DFT results

When MgPbBi2 [No. 123] (-1.2% equibiaxial strain in (001)) is calculated with LDA, the cell volume per atom is 27.4 Å³/atom.
We ran PET-OMat-S (machine-learned potential) on IrCo2Ni [No. 156] and found that its VRH shear modulus G is 104.0 GPa, its Young's modulus E in the Hill approximation is 269.0 GPa, its elastic stiffness c11 is 386.9 GPa, its elastic stiffness c12 is 153.8 GPa, its elastic stiffness c13 is 127.7 GPa and its elastic stiffness c33 is 368.4 GPa.
We ran r²SCAN on Na2TaNbO6 [No. 25] (at p = 9 GPa) (remark: doubtful) and found that its orientationally averaged effective hole mass (harmonic average) is 1.543 mₑ.
We ran PBE on RuWO5 [Amm2] and found that its DOS near EF (about ±0.2 eV) is 0.249 states/eV per atom.
We ran PBEsol on SrMn2As2 [No. 164] (ε_biax = +2% in the (0001) plane, all other strains zero) (remark: not the ground state) and found that its net magnetic moment μ is 1.07 μ_B/atom.
When antiperovskite Ca3SnO [No. 221] (shear strain of +3.6% between the [001] and [110] directions) is calculated with WC, the E(ε) − E(0) is 4.866 meV atom⁻¹ and the shear stress τ is 1.979 GPa.
We ran LDA on Sc6NiTe2 [P-62m] (-0.8% uniaxial strain along [11-20]) and found that its cell volume per atom is 20.2 Å³/atom.
When Li7TaS6 [No. 146] is calculated with LDA, the cell volume per atom is 16.2 Å³/atom.